crystal & symmetry & system & functional & remark & ΔE$_{f}$ [eV] \\
\hline
K$_{3}$OBr & P4/mbm, no. 127 & neutral $\mathrm{V_{K}}$ center (10-fold site), 30-atom cell, μ$_{i}$ = μ$_{i}$(pure element) & r2SCAN+D4 & - & 1.99 \\
ScAuIn & P-62m & neutral Sc vacancy, 27-atom cell, from the pure elements & r2SCAN+SOC & doubtful: it includes the strain energy of another functional's geometry & 2.43 \\
TaRu$_{2}$Pt & P4/mmm, no. 123 & neutral $\mathrm{C_{i}}$ center, 32-atom cell, μ$_{i}$ = μ$_{i}$(pure element) & HSE & doubtful: it includes the strain energy of another functional's geometry & -0.40 \\
Cd$_{2}$Hg$_{4}$STe$_{5}$ & P3m1, no. 156 & neutral $\mathrm{V_{Te}}$ center (site 3 of 5), 36-atom cell, μ$_{i}$ = μ$_{i}$(pure element) & GGA-PBEsol & - & 2.43 \\
In$_{2}$Al$_{2}$P$_{3}$As & Cmm2, no. 35 & neutral $\mathrm{V_{As}}$ center, 32-atom cell, μ$_{i}$ = μ$_{i}$(pure element) & GGA-PBEsol & - & 3.10 \\
Co$_{6}$PtNi$_{2}$Al$_{3}$ & C2/m, no. 12 & neutral $\mathrm{V_{Co}}$ center (next to 4 Al, 4 Co, 3 Ni and 1 Pt), 24-atom cell, μ$_{i}$ = μ$_{i}$(pure element) & MACE-MPA-0 (machine-learned potential) & - & 1.13 \\
LaSi$_{2}$TaO$_{8}$ & I$\bar{4}$, no. 82 & neutral $\mathrm{Ta_{Si}}$ center (site 2 of 2), 24-atom cell, μ$_{i}$ = μ$_{i}$(pure element) & r²SCAN & - & 1.63 \\
Pt$_{5}$TlAs & P4/mmm, no. 123 & neutral $\mathrm{Pt_{As}}$ center, 28-atom cell, μ$_{i}$ = μ$_{i}$(pure element) & vdW-DF-C09 & doubtful: it includes the strain energy of another functional's geometry & 2.09 \\
Sc$_{4}$AsS$_{3}$ & I4/mmm, no. 139 & neutral $\mathrm{V_{S}}$ center (site 1 of 2), 32-atom cell, μ$_{i}$ = μ$_{i}$(pure element) & PET-MAD-S 1.6 (machine-learned potential) & - & 4.44 \\
GaBAs$_{2}$ & Fmm2, no. 42 & neutral $\mathrm{Ga_{B}}$ center (site 1 of 2), 32-atom cell, μ$_{i}$ = μ$_{i}$(pure element) & vdW-DF2 & - & -0.79 \\
Mg2IrAl3 & R-3m & neutral H interstitial, 24-atom cell, from the pure elements & rev-vdW-DF2 & doubtful: it includes the strain energy of another functional's geometry & 0.56 \\
Sc5Si2Te & Fmmm & neutral Si-on-Te antisite, 32-atom cell, from the pure elements & GGA-PBEsol & - & 0.67 \\
Hg2NbF6 & P-31m & neutral Nb-on-Hg antisite, 27-atom cell, from the pure elements & DFT-LDA & doubtful: it includes the strain energy of another functional's geometry & 2.58 \\
InGa$_{5}$Al$_{2}$Sb$_{8}$ & P1, no. 1 & neutral $\mathrm{Ga_{i}}$ center, 32-atom cell, μ$_{i}$ = μ$_{i}$(pure element) & GGA-PBEsol & - & 1.08 \\
Y$_{2}$PdCu$_{3}$Ga$_{4}$ & P$\bar{4}$m2, no. 115 & neutral $\mathrm{V_{Y}}$ center, 30-atom cell, μ$_{i}$ = μ$_{i}$(pure element) & r2SCAN-L & doubtful: it includes the strain energy of another functional's geometry & 3.67 \\
Ti$_{5}$Ta$_{3}$C$_{4}$ & R3m, no. 160 & neutral $\mathrm{V_{Ti}}$ center (site 3 of 3), 24-atom cell, μ$_{i}$ = μ$_{i}$(pure element) & vdW-DF-cx & doubtful: it includes the strain energy of another functional's geometry & 4.84 \\